First-principles data

PBE predicts that the (112̄0) facet of ferroelectric LiNbO₃ (5.1 Å thick film) (remark: doubtful: it includes the strain energy of another functional's geometry) has a specific surface energy of 0.72 J m-2.
PBEsol predicts that the (0001) surface of Ti3Al [P63/mmc] (9.2 Å film) has a specific surface energy of 2.16 J m-2.
LDA predicts that the (010) facet of TiCoSi₄ [#38] (5.2 Å thick film) (remark: doubtful: it includes the strain energy of another functional's geometry) has a specific surface energy of 1.65 J m-2.
PET-MAD-S 1.6 (machine-learned potential) gives the (001) facet of WNbSi₄ [#141] (4.0 Å thick film) a specific surface energy of 1.95 J m-2.
r2SCAN+rVV10 predicts that the (001) facet of monoclinic wolframite ScNbO₄ (10.1 Å thick film) (remark: doubtful: it includes the strain energy of another functional's geometry) has a specific surface energy of 1.61 J m-2.
MACE-MPA-0 (machine-learned potential) predicts that the (110) facet of HfVO₄ [#109] (7.1 Å thick film) has a specific surface energy of 0.78 J m-2.
MACE-MPA-0 (machine-learned potential) gives the (101) surface of CuO [P42/mmc] (10.1 Å film) a specific surface energy of 0.54 J m-2.
PBEsol gives the (11-20) surface of ScInAlN3 [P3m1] (4.7 Å film) a specific surface energy of 2.47 J m-2.
PET-OMat-S (machine-learned potential) predicts that the (001) surface of Ni2GeSi [P21] (4.6 Å film) has a specific surface energy of 0.65 J m-2.
PBE predicts that the (010) facet of KScBr₄ [#65] (10.6 Å thick film) has a specific surface energy of 0.02 J m-2.
PBEsol predicts that the (11-20) surface of InBNSb [R3m] (5.4 Å film) has a specific surface energy of 0.66 J m-2.
PBEsol predicts that the (001) facet of orthorhombic NiGe [#62] (8.6 Å thick film) has a specific surface energy of 1.69 J m-2.
RPBE predicts that the (100) surface of HfTiSi2 [Pmn21] (3.7 Å film) (remark: doubtful: it includes the strain energy of another functional's geometry) has a specific surface energy of 1.83 J m-2.
PBEsol gives the (010) facet of ScTaO₄ [#2] (10.2 Å thick film) a specific surface energy of 1.93 J m-2.
optB88-vdW gives the (11-20) surface of sudburyite (PdSb) [P63/mmc] (8.1 Å film) (remark: doubtful: it includes the strain energy of another functional's geometry) a specific surface energy of 0.91 J m-2.
PBE predicts that the (010) facet of SnSiO₄ [#65] (9.7 Å thick film) (remark: doubtful: it includes the strain energy of another functional's geometry) has a specific surface energy of 1.16 J m-2.
LDA gives the (100) facet of MgGeO₃ [#12] (5.3 Å thick film) (remark: doubtful: it includes the strain energy of another functional's geometry) a specific surface energy of 1.15 J m-2.
PBEsol predicts that the (010) facet of YCN [#12] (3.7 Å thick film) has a specific surface energy of 0.85 J m-2.
optB88-vdW predicts that the (001) facet of Bi₂O₃ [#114] (5.5 Å thick film) (remark: doubtful: it includes the strain energy of another functional's geometry) has a specific surface energy of 0.72 J m-2.
PET-MAD-S 1.6 (machine-learned potential) predicts that the (112̄0) facet of MoSi₃C₄ [#156] (4.6 Å thick film) has a specific surface energy of 2.50 J m-2.
LDA+U predicts that the (001) surface of CoSbS [P213] (11.7 Å film) (remark: doubtful: it includes the strain energy of another functional's geometry) has a specific surface energy of 1.18 J m-2.
PBE predicts that the (001) facet of WGeSi [#63] (11.6 Å thick film) has a specific surface energy of 1.90 J m-2.
PBEsol gives the (0001) facet of Mg₂Pt₃O₈ [#166] (4.8 Å thick film) a specific surface energy of 0.81 J m-2.
PBEsol gives the (112̄0) facet of MgZn₃O₄ [#156] (8.1 Å thick film) a specific surface energy of 1.14 J m-2.
MACE-MPA-0 (machine-learned potential) predicts that the (100) surface of Ni3Te2 [P21/m] (12.2 Å film) has a specific surface energy of 0.27 J m-2.
LDA predicts that the (100) surface of β-Ga2O3 [C2/m] (6.0 Å film) has a specific surface energy of 0.84 J m-2.
LDA gives the (100) surface of TiPtSi2 [Pmn21] (8.0 Å film) (remark: doubtful: it includes the strain energy of another functional's geometry) a specific surface energy of 1.46 J m-2.
PBEsol predicts that the (110) surface of Na2HF [P4/mmm] (4.7 Å film) has a specific surface energy of 0.25 J m-2.
PBE+D3 gives the (101̄1) facet of SnSe₂ [#180] (10.1 Å thick film) (remark: doubtful: it includes the strain energy of another functional's geometry) a specific surface energy of 0.03 J m-2.
PBE predicts that the (100) facet of theta-Al₂Cu [#140] (9.1 Å thick film) has a specific surface energy of 1.32 J m-2.
PBE predicts that the (110) surface of HfZrN2 [P4/mmm] (6.8 Å film) has a specific surface energy of 1.40 J m-2.
PBEsol+D3 gives the (10-10) surface of MgZn5O6 [P31m] (14.6 Å film) (remark: doubtful: it includes the strain energy of another functional's geometry) a specific surface energy of 1.58 J m-2.